1. hydroxylated monoclinic ZrO2(-111), with 4.5 bridging OH per nm², reaction O-H* + MoCl5 → O-MoCl4* + HCl at a full inhibitor layer of trimethoxy(propyl)silane (bound by Si(nPr)(OMe)3 + H* → SiC5H13O2* + CH4O; 2.3 per nm²), 1.33 nm² cell: r²SCAN+rVV10 (remark: not checked against measurements; a higher saddle may lie on the way; from a constrained structure, not a true saddle) apparent barrier (transition state vs. separated reactants) 2.32 eV, activation barrier from the adsorbed state 2.80 eV, change in transition-state energy on inhibition, inhibited minus uninhibited, most favourable site on each surface 4.41 eV
2. gas-phase reaction Mo(O)HF2 → MoOF + HF: r²SCAN-D4//ωB97M-V (remark: not checked against measurements; the saddle lies below the separated products; the products need a change of spin) single-step enthalpy barrier at 298 K 232.3 kJ mol⁻¹
3. a regular Ga-O bond near the interface of amorphous Al2O3 on amorphous InGaZnO4, 2.3 Å into the amorphous InGaZnO4 from interface 1, total charge 0, reaction: among the atoms of Ga-O + HF, a step that breaks Ga-O and O-H and forms O-H: HISS (remark: one path at one site in one model; not checked against measurements) relative energy of the initial state (zero: separated neutral site and HF gas molecule) -0.03 eV, final-state energy on the reaction path, measured from the unreacted neutral site and isolated HF -0.38 eV
4. cassiterite (SnO2), Ni_Sn, charge 0, atom: O with 1 Ni at 1.93 Å and 2 Sn at 2.08 to 2.09 Å, 1.9 Å from the defect: HSE06 ΔSCF on r²SCAN geometries (remark: such values missed their lab check) O 1s XPS chemical shift relative to the defect-free host -0.30 eV
5. ion-pair production in the gas phase (e + BHCl → BCl⁺ + H⁻ + e): CCSD(T)//ωB97X-D3(BJ) (remark: not checked against measurements) thermodynamic threshold energy at 0 K 11.84 eV
6. amorphous indium gallium zinc oxide with an atomic ratio of In:Ga:Zn = 1:3:2, O atom (neighbours Zn at 1.90 Å (which has 3 O), Zn at 1.98 Å (4 O), Zn at 1.98 Å (4 O), Zn at 2.07 Å (4 O); 2.48 Å from the defect) at an O vacancy holding one H (charge +1; as H on metal; the missing O was bonded to 1 In, 1 Ga and 2 Zn; nearest metals Ga at 1.7 Å, Zn at 2.1 Å, Zn at 2.3 Å, In at 2.8 Å and Ga at 3.5 Å): LAK ΔSCF on r²SCAN geometries (remark: not checked against measurements; a learned potential made the glass; without the cell's charged background, about 0.2 eV higher per unit of positive charge) ΔEB(O 1s) with respect to the pristine-film O average -0.25 eV
7. a-Zr2Al2O7, reaction Al-O + NH3 → Al-NH2 + H-O of one molecule with one Al-O bond, at one 1.83 Å bond picked for a low transition state, with the attacked Al bonded to 5 O, and the leaving O to 2 Al and 1 Zr at angles of 111° and 127° to the bond, at the transition state: r²SCAN+rVV10 (remark: a learned potential made the glass; other bonds change too; the attacked bond doesn't fully break) magnitude of the imaginary frequency with all other glass atoms fixed 465 cm⁻¹, Al(attacked)–O(leaving) distance 1.92 Å, distance of the molecule's nitrogen atom from the attacked aluminum atom 2.52 Å, N(molecule)–H(transferred) distance 1.46 Å, distance between the leaving O and the transferred H 1.10 Å
8. substrate-free Hf0.5Zr0.5O2 film with a thickness of 6 cation layers, cut parallel to the (100) plane of the polar Pca21 crystal, polar axis c, Hf and Zr in alternate planes, 1×2 cell, bare, doped with 2 Y for Hf and 1 O vacancy per 51 Å² cell, dopants in the middle layers: r²SCAN on r²SCAN+rVV10 geometries (remark: not checked against measurements; the doped film is only metastable) dopant solution energy (bixbyite Y2O3 consumed, monoclinic HfO2 formed) 0.624 eV per Y
9. Si–H bond cleavage in SiH2(SiH3)-H (Si cluster model) by H2O in aqueous solution, adduct-free direct route in pure H₂O, 3 explicit waters in addition to the reactants: ωB97M-V/C-PCM//B3LYP-D4 (remark: this method missed its lab check) ΔGRC relative to isolated reactants (T = 25 °C) 26.0 kJ mol⁻¹, activation free energy ΔG‡ for Si–H scission with Si–O bond formation and 4 H transfers at 25 °C (referenced to infinitely separated reactants) 139.1 kJ mol⁻¹, Gibbs free energy change from the separated reactants to the product complex at 25 °C -31.8 kJ mol⁻¹
10. clean RuAl(110) slab, N atom (bonded to H, C and N) of intact adsorbed benzotriazole, areal coverage of 1.00 per square nanometer: PBEsol ΔSCF on r²SCAN+rVV10 geometries (remark: its lab check passed, but had no case like this) N 1s core-level binding energy relative to EF (calibrated against one experimental peak) 400.25 eV
11. the gas-phase reaction ZrCl(OH)3 → ZrCl(OH)2 + OH: a collision-limit estimate on CCSD(T)//PBE0-D3(BJ) (remark: not checked against measurements) log10(k∞,max/s⁻¹) at 200 °C -40.1, log10(k∞,max/s⁻¹) at 300 °C -30.2, log10(k∞,max/s⁻¹) at 400 °C -23.2
12. amorphous InZnO_x (In/Zn = 1/1), In atom (bonded to 6 O at 2.12 to 2.30 Å), quenched structure 4, no defects: LAK on r²SCAN geometries (remark: such values missed their lab check, which had only other elements; a learned potential made the glass) ¹¹⁵In quadrupole coupling C_Q (eQV_zz/h) -139 MHz